According to HSE06-D3(BJ)//r2SCAN+rVV10, the reaction O-H* + HfCpCl3 → O-Hf(C5H5)Cl2* + HCl (HfCpCl3 = trichloro(cyclopentadienyl)hafnium) at a full inhibitor layer of acetylacetone (enol) (bound by Hacac + OH* → C5H7O2* + H2O; 3.3 per nm²), less one molecule per cell, on a-HfO₂ (6.7 OH/nm²) (lateral cell area: 1.19 nm²) (remark: not checked against measurements; from a constrained structure, not a true saddle; one patch of a glass that a learned potential made; the inhibitors move aside, over an unknown barrier; the true top may be higher) has an apparent activation energy relative to the separated reactants of 0.25 eV, an activation barrier relative to the adsorbed state of 0.90 eV and an increase in TS energy caused by the inhibitor, relative to the uninhibited surface, each at its best site of 1.66 eV.
According to optB88-vdW//r2SCAN+rVV10, the reaction Hf(NEtMe)4 → C12H31HfN4* + H* (by C-H scission; Hf(NEtMe)4 = tetrakis(ethylmethylamido)hafnium) at a full inhibitor layer of aniline (bound by aniline → C6H6N* + ½ H2; 2.7 per nm²) on W(110) (clean surface) (lateral cell area: 1.48 nm²) (remark: not checked against measurements) has an apparent activation energy relative to the separated reactants of -0.19 eV, an activation barrier relative to the adsorbed state of 1.04 eV and an increase in TS energy caused by the inhibitor, relative to the uninhibited surface, each at its best site of 2.53 eV.
According to optB88-vdW//r2SCAN+rVV10, the reaction MoCl5 → MoCl4* + Cl* at a full inhibitor layer of octylphosphonic acid (bound by OctPO3H2 → PC8H18O3* + ½ H2; 5.0 per nm²), less one molecule per cell, on bare TiN(100) (1.78 nm² cell) (remark: not checked against measurements; an unconfirmed saddle) has an apparent activation energy relative to the separated reactants of -1.05 eV and an increase in TS energy caused by the inhibitor, relative to the uninhibited surface, each at its best site of 4.02 eV.
According to r2SCAN+rVV10, the reaction [C3H5O]* + HfCl4 → Cl* + [C3H5O]HfCl3* at a full inhibitor layer of acetone (bound by acetone → C3H5O* + ½ H2; 4.4 per nm²) on Ru(0001) (clean surface) (lateral cell area: 1.57 nm²) (remark: not checked against measurements; from a constrained structure, not a true saddle; the top may be a constrained point on the way into the layer) has an apparent activation energy relative to the separated reactants of -0.15 eV.